First-principles data

We ran HSE06 on Cd5Hg2STe6 (space group Cm) (-2.4% biaxial strain in the (001) plane) and found that its maximum distance from Te to its first-shell neighbors is 2.851 angstrom and its strain along the (001) plane normal is 2.781 %.

When Mo3ReSe4Te4 (space group Pm) (-0.5% uniaxial strain along [010]) is calculated with r²SCAN+rVV10, the maximum distance from Te to its first-shell neighbors is 2.764 angstrom and the average transverse strain is 0.137 %.